According to ωB97M-V/SMD//B3LYP-D4 with 12 explicit outer waters, Zr(C₃H₂O₄)₂(OH)(H₂O)₂⁻ (aq) (pentagonal bipyramidal, singlet, ligand bound by 4 carboxyl O; ligand, in any protonation state: malonate) has a net IAO charge on the outer-sphere waters of -0.17 e.

According to ωB97M-V/SMD//B3LYP-D4 with 12 explicit outer waters, [Pd(SO₄)₂(H₂O)₂]²⁻(aq) (square planar, singlet, ligand bound by 2 sulfuryl O; ligand, in any protonation state: sulfate) has a net IAO charge on the outer-sphere waters of -0.27 e.

At the ωB97M-V/SMD//B3LYP-D4 with 12 explicit outer waters level, Co(NO₃)₃(H₂O)₃⁻ (aq) (octahedral, quartet, ligand bound by 3 O; ligand, in any protonation state: nitrate) shows a net IAO charge on the outer-sphere waters of -0.03 e.

According to ωB97M-V/SMD//B3LYP-D4 with 12 explicit outer waters, Cu(NO₃)₃(H₂O)₃⁻ (aq) (octahedral, doublet, ligand bound by 3 O; ligand, in any protonation state: nitrate) has a net IAO charge on the outer-sphere waters of -0.02 e.

According to ωB97M-V/SMD//B3LYP-D4 with 12 explicit outer waters, the [Ni(NH₃)₆]³⁺ complex in water (octahedral, S = 1/2) has a net IAO charge on the outer-sphere waters of 0.37 e.

According to ωB97M-V/SMD//B3LYP-D4 with 12 explicit outer waters, aqueous [Mn(C2H5O7P2)(H2O)4]⁻ (octahedral, sextet, ligand bound by 2 phosphoryl O, protonated at alcohol O and phosphoryl O; ligand, in any protonation state: 1-hydroxyethane-1,1-diphosphonate) has a net IAO charge on the outer-sphere waters of -0.27 e.

According to ωB97M-V/SMD//B3LYP-D4 with 12 explicit outer waters, [ReO₃(C₂HO₄)(H₂O)₂] in aqueous solution (octahedral, singlet, ligand bound by 1 carboxyl O, protonated at carboxyl O; ligand, in any protonation state: oxalate) (remark: a species may have a lower form) has a net IAO charge on the outer-sphere waters of 0.29 e.

At the ωB97M-V/SMD//B3LYP-D4 with 12 explicit outer waters level, [Ti(C₂H₄NO₂)(OH)(H₂O)₃]2+ (solvent: water) (octahedral, singlet, ligand bound by 1 O on N and 1 carbonyl O, protonated at amide N; ligand, in any protonation state: acetohydroxamate) shows a net IAO charge on the outer-sphere waters of 0.75 e.

At the ωB97M-V/SMD//B3LYP-D4 with 12 explicit outer waters level, [In(C₃H₇NO₂)(OH)(H₂O)₄]2+ (solvent: water) (octahedral, singlet, ligand bound by 1 carboxyl O, protonated at amine N; ligand, in any protonation state: L-alaninate) (remark: a structure keeps a stray imaginary mode) shows a net IAO charge on the outer-sphere waters of 0.55 e.

At the ωB97M-V/SMD//B3LYP-D4 with 12 explicit outer waters level, Bi(C₂O₄)₂(H₂O)₄⁻ (aq) (dodecahedral, singlet, ligand bound by 4 carboxyl O; ligand, in any protonation state: oxalate) shows a net IAO charge on the outer-sphere waters of -0.05 e.

At the ωB97M-V/SMD//B3LYP-D4 with 12 explicit outer waters level, aqueous [Fe(C3H2O4)2(H2O)2]²⁻ (octahedral, quintet, ligand bound by 4 carboxyl O; ligand, in any protonation state: malonate) shows a net IAO charge on the outer-sphere waters of -0.40 e.

According to ωB97M-V/SMD//B3LYP-D4 with 12 explicit outer waters, [Cd(C₃H₄N₂)₂(H₂O)₄]2+ (solvent: water) (octahedral, singlet, ligand bound by 2 ring N, protonated at ring N ×2; ligand, in any protonation state: pyrazole) has a net IAO charge on the outer-sphere waters of 0.48 e.

At the ωB97M-V/SMD//B3LYP-D4 with 12 explicit outer waters level, [Pd(C₂H₃O₂)(OH)(H₂O)₂] in aqueous solution (square planar, singlet, ligand bound by 1 carboxyl O; ligand, in any protonation state: acetate) shows a net IAO charge on the outer-sphere waters of 0.01 e.